Simulation summary

gaseous Hf(OSi(NH2)3)(CH3)2Cp by ωB97X-D3(BJ) -> dipole moment 1.78 D
underdense amorphous InGaZnO₄ of density 5.53 g/cm³, Zn atom (bonded to 4 O; 3.37 Å from the defect) at interstitial H (charge +1; as a hydroxyl; nearest metals Zn at 2.3 Å, Ga at 2.4 Å, Zn at 2.8 Å, Zn at 2.9 Å and Zn at 3.1 Å) by r2SCAN (remark: not checked against measurements; a learned potential made the glass; without the cell's charged background, about 0.2 eV higher per unit of positive charge; with the core hole its sign may differ) -> initial-state Zn 1s core-level binding energy shift relative to the Zn average in the defect-free film 0.12 eV, initial-state zinc 1s core-electron binding energy minus that of the same atom without the defect 0.33 eV
short-circuited metal-insulator-metal stack (metal: Pt(111), insulator: wurtzite Al₀.₆₇Sc₀.₃₃N(0001)), 8 cation planes thick, ordered alloy with zigzag chains of the rarer cation, fcc Pt strained to fit the film, abrupt single-domain model, with Si in place of all the outermost cations at its top interface, polarized away from the top interface by RPBE on r2SCAN+rVV10 geometries (remark: not checked against measurements) -> shift in the top-electrode electron injection barrier, referenced to the stoichiometric interface -0.11 eV
yttrium-doped Hf₀.₅Zr₀.₅O₂ in the polar Pca2_1 phase, Y on 6.25% of cation sites with compensating V_O on 1.56% of O sites, (001) film at 0% biaxial strain, one quasi-random Hf15Zr15Y2O63 cell, uniform polarization reversal with oxygen crossing the cation planes, through Pbcm by HSE06 on r2SCAN+rVV10 geometries -> computed bandgap energy (at the transition state) 4.89 eV
amorphous In-Zn-O with In:Zn = 1:1, nearest metal to an H on metal at an O vacancy holding one H (charge +1) by LAK on r2SCAN geometries (remark: such values missed their lab check, which had only other elements; a learned potential made the glass; some sites include a lasting rearrangement of the glass) -> ¹¹⁵In C_Q magnitude (mean of 6 In sites) 214 MHz, min abs(C_Q) for ¹¹⁵In over 6 sites where that atom is In 159 MHz, largest absolute ¹¹⁵In quadrupole coupling constant C_Q among 6 sites where the atom is In 256 MHz, ¹¹⁵In NQCC (C_Q) magnitude scatter (1σ, N = 6 In sites) 38 MHz
substitutional hydrogen on an oxygen site, H_O, in amorphous indium gallium zinc oxide (In:Ga:Zn = 3:2:1), Fermi level at the conduction band minimum, against ½O2 and ½H2 by HSE06 (relaxed in HSE06) (remark: a learned potential made the glass; not checked against measurements) -> σ(E_f) over sites, q = +1 0.29 eV
gaseous NbO(NH2)2, name: diamidooxoniobium by binary-encounter-Bethe (BEB) theory on Hartree-Fock orbitals with an ωB97M-V threshold (remark: not checked against measurements; Hartree-Fock's electronic state may differ from DFT's) -> kiz (Maxwellian, Te = 2 eV) 4.7e-16 m³/s, kiz (Maxwellian, Te = 3 eV) 2.8e-15 m³/s, kiz (Maxwellian, Te = 5 eV) 1.6e-14 m³/s, kiz (Maxwellian, Te = 10 eV) 7.6e-14 m³/s
gaseous InCl2(NC4H8)⁺, doublet, cation of: dichloro(pyrrolidino)indium by ωB97X-D3(BJ) (remark: the ion is at best metastable) -> E_ZPE 3.280 eV
the gas-phase reaction MoHF5 → MoF4 + HF by r2SCAN-D4//PBE0-D3(BJ) (remark: not checked against measurements) -> enthalpy change of the reaction at 298 K 12.2 kJ mol⁻¹
shorted capacitor of wurtzite Al0.67Sc0.33N (0001) on Pt(111) and under Ti-ended TiN(111), 8 cation planes thick, ordered alloy with zigzag chains of the rarer cation, fcc Pt and rock-salt TiN strained to fit the film, abrupt single-domain model, at the bottom electrode by PBEsol with a finer k-mesh on r2SCAN+rVV10 geometries (remark: the same calculation in r2SCAN+rVV10 missed its lab check; the top electrode is strained by up to 5.6%; includes any change in the interface's bonding) -> change in the interfacial barrier EC − EF on ferroelectric switching (P away from minus toward the electrode) -0.36 eV
La₂Si₂O₇ glass, reaction Si-O + H2O → Si-OH + H-O of one molecule with one Si-O bond, at one 1.59 Å bond picked as typical, with the attacked Si bonded to 4 O, and the leaving O to 1 Si and 2 La at angles of 95° and 119° to the bond, with the molecule beside it, before it reacts by r2SCAN+rVV10 (remark: a learned potential made the glass; other bonds change too) -> attacked-Si Bader charge 3.22 e, Bader charge of the leaving oxygen -1.53 e, net Bader charge on the reacting molecule's O -1.37 e, Bader charge q(H) of the transferred atom 0.65 e
glassy AlOF, reaction Al* + 3 F* + SiCl4(g) → Al vacancy + AlF2Cl(g) + SiFCl3(g) at a top Al atom (originally bonded to 4 F and 2 O), in a rebuilt form of the surface, 1.39 nm² cell by rev-vdW-DF2//r2SCAN+rVV10 (remark: r2SCAN+rVV10 missed its lab check on which materials etch; one site of one small amorphous model) -> total reaction energy per atom removed 4.43 eV
gaseous SiH2(OtBu), name: (tert-butoxo)dihydridosilicon by ωB97M-V//ωB97X-D3(BJ) (remark: not checked against measurements) -> IE_v 7.60 eV, adiabatic ionization potential 6.54 eV, vertical electron affinity 0.52 eV, AEA 1.32 eV, negative-ion vertical detachment energy 1.96 eV
CH adsorbed on Co/Si-terminated CoSi₂(110), 1.21 nm² cell by rev-vdW-DF2 (remark: not checked against measurements; the surface itself rearranges) -> mean reaction energy per adsorbate for forming the adlayer from CH₄(g) and H₂(g), at 9.9 nm⁻² 1.35 eV, mean reaction energy per adsorbate for forming the adlayer from CH₄(g) and H₂(g), at 12.4 nm⁻² 1.70 eV
a Si dangling bond (backed by two Si and one O) near the interface of SiO2 on Si(001), 1.3 Å into the Si from interface 1 by r2SCAN (remark: one site in one model; the same calculation in HSE06 failed its lab check) -> defect effective U parameter centered on charge state 0 0.97 eV
gaseous GaCl2(NHtBu)⁻, doublet, anion of: (tert-butylamido)dichlorogallium by ωB97X-D3(BJ) -> E_ZPE 3.807 eV